First-principles data

Crystal & Space group & Case & Method & Remark & Result \\
\hline
the product complex of the gas-phase abstraction Nb(CH3)3Cl2 + OH → Nb(CH2)(CH3)2Cl2 + H2O & - & doublet & PW6B95-D3(BJ)//ωB97X-D3(BJ) & not checked against measurements & enthalpy relative to the separated reactants at 298 K -97.6 kJ/mol \\
zinc-blende ZnS & F$\bar{4}$3m, no. 216 & W interstitial (W$_\text{i}$), μ$_{i}$ = μ$_{i}$(pure element) for every species & rev-vdW-DF2 with HSE06 band edges & a lower state may be missing; not checked against measurements & formation energy for E$_{F}$ in the middle of the band gap 5.85 eV; preferred defect charge q with the electron chemical potential at mid-gap 1 e \\
GaN, layered hexagonal, buckling suppressed by constraint, In dopant on 16.7% of cation sites & - & pinned to the wurtzite polymorph's (0001) surface mesh, biaxial in-plane strain of -3%, cation disorder from a single Ga$_{40}$In$_{8}$N$_{48}$ SQS & r²SCAN+rVV10 & not checked against measurements & lattice parameter a 3.139 Å; lattice parameter c 5.977 Å \\
In-Ga-Zn oxide (amorphous, 2:1:1 metal atomic ratio) & - & O atom (bonded to 1 In and 2 Ga; 2.66 Å from the defect) at an O vacancy holding two H (charge 0; as two H on metals; the missing O was bonded to 3 In; nearest metals In at 1.9 Å, In at 2.1 Å, In at 2.3 Å, In at 3.1 Å and Ga at 3.4 Å) & r2SCAN & not checked against measurements; a learned potential made the glass; with the core hole its sign may differ & initial-state O 1s core-level binding energy shift relative to the O average in the defect-free film 0.02 eV; initial-state contribution to the O 1s binding energy shift, referenced to the same atom with no defect present 0.02 eV \\
V2AlC & P63/mmc & Sn on Al's site & r2SCAN & - & local magnetic moment on Sn 0 μB; relaxation volume ΔV$_{rel}$ 5.4 Å^3; shortest Sn-V interatomic distance 2.75 Å; shortest Sn-Al interatomic distance 2.96 Å \\
amorphous Ga-Zn oxide (Ga:Zn = 1:1) & - & Ga atom (bonded to 4 O; 3.32 Å from the defect) at an O vacancy with one H 2.5 Å away (charge -1; as H on metal; the missing O was bonded to 1 Ga and 2 Zn; the metals nearest to the vacant site are Ga at 1.6 Å, Zn at 1.7 Å, Zn at 2.2 Å, Ga at 2.9 Å and Ga at 3.3 Å) & HSE06 on r²SCAN geometries & such values missed their lab check; a learned potential made the glass; metals trap two of the electrons & quadrupole interaction constant C_Q of the ⁷¹Ga nucleus -13.6 MHz \\
Nb_5 cluster on the clean Ta-terminated θ-TaN(0001) surface & - & lowest-energy non-flat-lying structure & PBEsol & - & smallest Nb-Nb separation within the cluster 2.41 Å; min. distance to a surface tantalum atom 2.67 Å; Σq_Bader over the cluster atoms 0.03 e; sum of the Hirshfeld spin moments of the cluster atoms 0.0 μB; cluster adhesion energy referenced to the unrelaxed gas-phase cluster in its supported shape (positive means bound) 16.73 eV \\
Co(CO)3(NO) adsorbed on Si(111), with one H on each top Si atom & - & coverage 0.87 per nm², intact & r²SCAN+rVV10 & not checked against measurements & adsorption energy E$_{ads}$ (negative = exothermic) -0.28 eV \\
hydrogen-passivated Si$_{0.5}$Ge$_{0.5}$(100)-2×1 surface with a single H bonded to every dimer atom & - & etch step (*Ge)2(*SiH)Ge• + CH3F(g) → (*Ge)2(*SiH)GeF + CH3(g) (the dangling bond taking F from CH3F), 1.22 nm² slab model & HSE06-D3(BJ)//r²SCAN+rVV10 & its k-points omit Γ, so the gap may be too wide; one random arrangement of the alloy & calculated initial thin-slab band gap including surface states 1.23 eV; highest occupied level of the slab relative to the vacuum level before reaction -5.16 eV; E$_{LUMO}$ (slab, before reaction, vs. vacuum) -3.93 eV; calculated E$_{g}$ of the thin slab at the TS, surface states included 0.97 eV; calculated HOMO–LUMO gap of the thin slab after the step (including surface states, any gaseous product removed) 2.04 eV; top of the slab's occupied states relative to vacuum at the end of the step, with any evolved gas removed -5.60 eV \\
monoclinic hafnium dioxide & - & La-for-Hf substitution neighboring a Nb-for-Hf substitution (La$_\text{Hf}$–Nb$_\text{Hf}$), charge +2, spin 1, about C1 symmetry, nucleus: La with 7 O at 2.31 to 2.43 Å, part of the defect, 4.3 Å from the atom with the most spin & HSE06 & - & local spin population from Voronoi analysis 0.026 electrons; s contribution to the site's PAW-sphere spin magnetisation 0.004 electrons; N$_{p}$↑ − N$_{p}$↓ in the atom's PAW sphere 0.017 electrons; integrated d spin density inside the atomic PAW sphere 0.004 electrons; f component of the site's PAW-sphere spin magnetisation 0.003 electrons \\
β-trisilicon tetranitride & - & Ta interstitial (Ta$_\text{i}$), net spin moment: 2 μB for charge +3, 3 μB for charge +2 & HSE06 & - & transition level ε(2+/3+) measured from the VBM 0.68 eV; transition level ε(2+/3+) measured down from the CBM 5.09 eV \\
clean palladium (111) surface & - & ordered monolayer of the phosphonic acid C18H39O3P (R-PO(OH)2 → RPO3H* + ½ H2, R = octadecyl), 5.09 molecules/nm², 1 per cell & rev-vdW-DF2 & r2SCAN+rVV10's magnetism here may be an artefact & number of gauche defects in the tails 0 per cell; average number of bonds to the surface 2 per molecule; mean bond length between adsorbate O and surface Pd 2.14 Å \\